Simulation summary

Formula, Symmetry, Case, Theory, Remark, Result
(-111)-oriented monoclinic HfO2 after surface hydroxylation (2.3 × 10¹⁴ terminal and 2.3 × 10¹⁴ bridging OH groups/cm²), -, "surface Hf atom (bonded to 6 O, and to Br of the adsorbate; 1.5 Å below the adsorbate-free surface's top heavy atom) beside the adsorbed product of the step O-HfBr3* + H2O → O-HfBr2(OH)* + HBr (earlier: HfBr4 binds at O-H and loses Br as HBr), coverage 0.76 per nm²", HSE06 ΔSCF on r2SCAN+rVV10 geometries, "its lab check passed, but had no case like this; its calibration, in a metal, may not carry over; the product may have lower forms; less sure for a transition metal in a compound", "core-level Hf 4f7/2 binding energy (from the vacuum level of the adsorbate-free surface, calibrated to one measured line) 21.86 eV"
bond scission of adsorbed BF2 that gives BF* and F* on molybdenum (321), -, -, harmonic transition-state theory on rev-vdW-DF2, this method missed its lab check on barriers, "log10 of the forward rate constant in s⁻¹ (200 °C) 11.5; log10 of the forward rate constant in s⁻¹ (300 °C) 11.7; log10 of the forward rate constant in s⁻¹ (400 °C) 11.8; log10 of the backward rate constant in s⁻¹ (300 °C, per site at unit coverages) 1.4"
bare cubic TaN(100), -, "recoil ejection of N from the surface, kick along the outward normal to the N atom, which has 5 N-Ta bonds to the surface and is outermost, 0.77 nm² cell at 0 K, one trajectory after a recoil of 7.99 eV", r2SCAN molecular dynamics, -, force pulling the N back (at 5.21 fs) 2.37 eV/Å; force pulling the N back (at 10.87 fs) 4.18 eV/Å; force pulling the N back (at 16.46 fs) 4.68 eV/Å; force pulling the N back (at 25.55 fs) 2.54 eV/Å; force pulling the N back (at 38.98 fs) 0.84 eV/Å; force pulling the N back (at 55.73 fs) 0.30 eV/Å
a-InGaZnO (In:Ga:Zn = 3:1:1), -, "In atom (bonded to 5 O; 3.94 Å from the defect) at interstitial H (charge +1; as a hydroxyl; nearest metals Ga at 2.5 Å, Zn at 2.6 Å, In at 2.7 Å, In at 2.9 Å and In at 3.1 Å)", HSE06 on r2SCAN geometries, "such values missed their lab check, which had only other elements; a learned potential made the glass", quadrupole coupling C_Q of ¹¹⁵In 162 MHz
TiSi, Pnma, "suspended 0.55 nm diameter [001]-oriented nanowire, 8 atoms per repeat, as Ti4Si4, 300 K, current along the wire", DFT (r2SCAN), "not checked against measurements; magnetic here, unlike the bulk, perhaps spuriously; very sensitive to the Fermi level", ballistic conductance (Fermi level shifted by -0.2 eV) 0.503 G₀; ballistic conductance (Fermi level shifted by -0.1 eV) 0.617 G₀; ballistic conductance (Fermi level shifted by +0.1 eV) 1.29 G₀; ballistic conductance (Fermi level shifted by +0.2 eV) 1.80 G₀
the fcc Rh(111) / 3.6 O atoms per nm² / fcc Rh(111) junction, -, "listed from the bottom up, close-packed rows parallel, the two leads aligned", PBEsol + Landauer transport, the same calculation in r2SCAN missed its lab check on sharp joins of pure metals; an idealized interface; its magnetic state is unsure, specific resistance 0.180 fΩ m²; mean electron reflection probability 28.1 %; Landauer conductance per area 1.558 ×10¹⁵ S/m²
"a-InGaZnO4 (low density, 5.24 g/cc)", -, "O atom (bonded to 2 In, 1 Ga and 1 Zn; 2.59 Å from the defect) at an O vacancy holding two H (charge 0; as two H on metals; the missing O was bonded to 2 In and 2 Zn; nearest metals In at 1.9 Å, In at 2.2 Å, Zn at 2.3 Å, Zn at 2.3 Å and Ga at 3.4 Å)", DFT (r2SCAN), such values missed their lab check; a learned potential made the glass, quadrupole coupling C_Q of ¹⁷O 2.20 MHz; field-gradient asymmetry η 0.52
amorphous SiO2 with 4.1 OH groups/nm², -, "surface O atom (bonded to Si, and to Si of the adsorbate; 0.3 Å below the adsorbate-free surface's top heavy atom; one of 2 alike) beside the adsorbed product of the step O-H* + O-SiH(NMe2)2* → (O)2SiH(NMe2)* + HNMe2 (earlier: SiH(NMe2)3 binds at O-H and loses NMe2 as HNMe2), coverage 0.69 per nm²", r2SCAN+rVV10, "one small patch, and a learned potential made the glass; the surface is metastable, as it has a lower form; the product may have lower forms", bond length O-Si 1.61 Å; bond length O-Si (to the adsorbate) 1.63 Å
substitutional N on the O site in amorphous Ga-Zn-O (Ga:Zn = 5:1), -, "at an O site originally bonded to Ga at 1.82 Å, Ga at 1.84 Å, Ga at 1.95 Å, Fermi level at the conduction band minimum, against ½N2 and ½O2", DFT (r2SCAN), "a learned potential made the glass; not checked against measurements, and a related check on crystals missed; one site in one model; may include the glass's own relaxation; includes a lasting rearrangement of the glass", formation energy (charge +1) 4.70 eV
the gas-phase dissociative ionization e⁻ + MoCpH(CO)2 → MoCp(CO)2⁺ + H + 2 e⁻, -, -, ωB97M-V//ωB97X-D3(BJ), not checked against measurements; a ground state's spin is unsure, thermochemical threshold energy at 0 K 9.50 eV
gaseous COBr2, -, name: carbonyl bromide, ωB97M-V without VV10//ωB97X-D3(BJ), not checked against measurements, mean static electronic polarizability 9.01 Å³
hexagonal La2O3, -, "La vacancy, net spin 1 μB at charge 0 and 0 μB at charge -1, in a metastable form at charge -1", DD-r2SCAN, the same atoms are lower as another defect, transition level above valence band (0/-1) 1.56 eV; transition level below conduction band (0/-1) 4.47 eV
gas-phase ion-pair formation e⁻ + SiMeF → SiF⁺ + CH3⁻ + e⁻, -, -, CCSD(T)//ωB97X-D3(BJ), not checked against measurements, thermochemical threshold energy at 0 K 10.51 eV
gaseous ZrBr3, -, name: zirconium tribromide, ωB97X-D3(BJ), -, zero-point energy 0.066 eV
amorphous Al2O3 with 7.2 F per nm², -, "etch step *AlF + HCl(g) → *AlF-Cl + H (on 1 O) (HCl splitting its H-Cl bond), at a site with one Al that starts bonded to F at 1.78, O at 1.80, O at 1.88, O at 1.88 and O at 1.88 Å, 1.11 nm² cell", transition-state theory on r2SCAN+rVV10, "not checked against measurements; a lower path may exist; a surface atom is also pulled from its site; one patch of a glass that a learned potential made; one site of one small amorphous model; the surface is metastable, as it has a lower form", "log10 of the rate of crossing the barrier in s⁻¹ (from the gas at 1 Torr, per free site, 600 °C) 4.3; log10 of the rate constant of crossing the barrier in s⁻¹ (from the adsorbed state, 25 °C) 6.9; log10 of the rate constant of crossing the barrier in s⁻¹ (from the adsorbed state, 250 °C) 9.5; log10 of the rate constant of crossing the barrier in s⁻¹ (from the adsorbed state, 600 °C) 10.9"
"freestanding (101)-oriented ZrO2 thin film 8 cation layers thick, cut from the ferroelectric orthorhombic Pca2_1 phase", -, "polar axis c, with 1 × (O²⁻ added on the positive face and O²⁻ taken off on the negative face) per 37 Å² cell", PBEsol on r2SCAN+rVV10 geometries, not checked against measurements, energy of the crystal that it was cut from relative to the bulk monoclinic (P21/c) phase 52.3 meV per cation; vacuum level at the polarization's positive face minus that at its negative face 1.11 eV